First-principles data

With r2SCAN meta-GGA, we obtain for Cs₂BO₂(OH) (Pnma) a Cs 5p orbital occupancy per atom of 5.9, an occupied Cs 5p band center relative to the valence band maximum of -7.61 eV, a H 1s orbital occupancy per atom of 0.4, an occupied H 1s band center relative to the valence band maximum of -7.08 eV, a B 2p orbital occupancy per atom of 1.1 and an occupied B 2p band center relative to the valence band maximum of -4.02 eV. With r2SCAN+U+rVV10, we obtain for Mn(N₂H₅)Cl₃·2H₂O (P2₁/c) an O 2p orbital occupancy per atom of 5.1, an occupied O 2p band center relative to the valence band maximum of -5.10 eV, a Cl 3p orbital occupancy per atom of 5.7 and an occupied Cl 3p band center relative to the valence band maximum of -2.01 eV. Calculations on Y₃AgAu₂ (P4/mmm) with r2SCAN meta-GGA yield an Y 4d orbital occupancy per atom of 2.1, a centroid of the occupied Y 4d PDOS (E_F = 0) of -2.39 eV, an Ag 4d orbital occupancy per atom of 9.7, a centroid of the occupied Ag 4d PDOS (E_F = 0) of -5.21 eV, an Au 5d orbital occupancy per atom of 9.6 and a centroid of the occupied Au 5d PDOS (E_F = 0) of -5.06 eV. Calculations on SrCrN₂ (Cmce) with r2SCAN meta-GGA yield a Cr 3d orbital occupancy per atom of 4.4, a centroid of the occupied Cr 3d PDOS (E_F = 0) of -3.76 eV, a N 2p orbital occupancy per atom of 4.3 and a centroid of the occupied N 2p PDOS (E_F = 0) of -4.39 eV.